r²SCAN run on TiCu3 (Pm-3m) finished: theoretical E_g = 0.00 eV
rVV10 run on C3H7NO2 (P-1), pressurized to 2 GPa finished: theoretical E_g = 5.56 eV